DFT results

[PBEsol] sodium tetrafluoroaurate(III) (NaAuF4) [I4/mcm], neutral F vacancy (V_F), 24-atom supercell, referenced to the pure elements (remark: doubtful: it includes the strain energy of another functional's geometry): formation energy = 3.1 eV
[PET-OMat-S (machine-learned potential)] CSi3 [P3m1], neutral Si vacancy (V_Si) (next to 3 C), supercell of 36 atoms, under carbon-rich conditions: formation energy = 0.2 eV
[PBE] MgCd3Zn2O6 [P3m1], neutral O interstitial, 36-atom cell, from the pure elements: formation energy = 1.0 eV
[LDA] SnPtSSe3 [P3m1], neutral Pt antisite on the Se site (Pt_Se) (site 3 of 3), 24-atom supercell, referenced to the pure elements (remark: doubtful: it includes the strain energy of another functional's geometry): formation energy = 1.1 eV
[MACE-MPA-0+D3(BJ) (machine-learned potential)] tungsten sulfide selenide (WSeS) [P-6m2], neutral Se antisite on the W site (Se_W) (next to 6 Se), 24-atom supercell, referenced to the pure elements: formation energy = 4.1 eV
[MACE-MPA-0+D3(BJ) (machine-learned potential)] ordered Sc0.5Al0.5N [R-3m], neutral Sc vacancy (V_Sc), biaxial ε_∥ = +2% in (0001) ({111} in cubic indices), 32 atoms/cell, μ_i from the pure elements: formation energy = 8.2 eV
[PET-OMat-S (machine-learned potential)] InGa3Al2N6 [P3m1], neutral Al vacancy (site 1 of 2), 36-atom cell, from the pure elements: formation energy = 8.5 eV
[PBEsol] Sc2Ta2Al3 [Cmmm], neutral Ta antisite on the Sc site (Ta_Sc), 28-atom supercell, referenced to the pure elements: formation energy = 0.5 eV
[PET-OMat-S (machine-learned potential)] Hf3Zr2C2N3 [Cm], neutral Hf vacancy (V_Hf) (site 1 of 3), 30-atom supercell, referenced to the pure elements: formation energy = 4.8 eV
[MACE-MPA-0 (machine-learned potential)] ordered GaSe0.25S0.75 [P3m1], neutral Ga antisite on the Se site (Ga_Se), -0.8% biaxial (0001) strain, 32-atom supercell, elemental reference states (remark: doubtful: it includes the strain energy of another functional's geometry): formation energy = 2.7 eV
[LDA] chromium diselenide (CrSe2) [P63/mmc], neutral Cr vacancy (V_Cr), +1% biaxial (0001) strain, 24-atom supercell, Se-rich conditions (remark: doubtful: it includes the strain energy of another functional's geometry): formation energy = 2.3 eV
[LDA] Ga2Al2N3P [Cm], neutral N vacancy (V_N) (site 3 of 3), 32-atom supercell, referenced to the pure elements (remark: doubtful: it includes the strain energy of another functional's geometry): formation energy = 3.9 eV